DFT results

When an O atom (bonded to 2 Ga and 1 Zn at 1.81 to 1.97 Å) in melt-quenched amorphous InGaZnO4 (quench rate 270 K/ps) (quenched sample no. 6, free of defects) is calculated with r²SCAN (remark: such values missed their lab check; a learned potential made the glass), the NQCC C_Q for ¹⁷O is 5.26 MHz and the η (EFG) is 0.32.